Computed values

At the r2SCAN level, a sheet of TaS2 (remark: doubtful: the cell's symmetry or starting geometry may have kept it from a lower structure) shows a WF of 6.06 eV. According to PET-OMat-S (machine-learned potential), Mn2PtNi6 [C2/m, no. 12] has a bulk modulus B_0 of 181 GPa. According to PBEsol, a neutral Ge vacancy in Co3Ga2Ge [Cmmm, no. 65] (24 atoms/cell) has a mean outward NN displacement Δr around the defect of 0.102 Å and a max. displacement of host atoms of 0.153 Å. At the rVV10 level, a (11-20)-oriented FrICl2 surface [R-3m, no. 166] (9.5 Å thick film) shows a calculated E_g of 2.16 eV. According to r²SCAN+SOC, a Br substitutional on B in α-MoB2 (1 out of 16) has a density of states N(E) averaged over approximately E_F ± 0.4 eV of 0.389 states/eV per atom. According to r²SCAN+SOC, an Au substitutional on Zn in Ca2Mg3Zn [R-3m, no. 166] (1 out of 4) has a density of states N(E) averaged over approximately E_F ± 0.4 eV of 0.600 states/eV per atom. At the PBEsol+D3(BJ) level, Mg2Cd5S5Se2 [Cm, no. 8] shows a calculated widest gap in the density of states around E_F of 1.108 eV and a calculated highest occupied to lowest unoccupied eigenvalue gap of 1.108 eV. At the PBEsol level, a (001)-oriented CoAl12 surface [Im-3, no. 204] (3.7 Å thick film) shows a surface energy of 1.20 J m⁻². According to HSE06, a (100)-cut slab of AuIn3 (approximately 10 Å thick, with Cu on the outermost In sites) has a calculated E_g of 0.00 eV. According to EAM (force field), MoPt3Ni3 [P63/m, no. 176] (remark: without LO-TO splitting) has a highest-frequency Γ mode without LO–TO splitting of 262 cm^-1. At the optB88-vdW level, CaVB4 [P6/mmm, no. 191] shows a density of states N(E) averaged over approximately E_F ± 0.4 eV of 0.346 states/eV per atom. At the HSEsol+SOC level, a (10-10)-oriented Mg6In2Ga surface [P-62m, no. 189] (6.9 Å thick film) shows a WF of 3.99 eV.